Computed values

At the revPBE0 level, a phosphorus-on-tellurium substitution in CsTe [Pbam, orthorhombic] (on 1 of 16 sublattice sites) shows a calculated maximum gap around the Fermi energy of 1.871 eV, a calculated energy gap between occupied and unoccupied states of 1.871 eV, a total magnetic moment per cell of 1 μB and a maximum atom-resolved spin moment of 0.299 μB.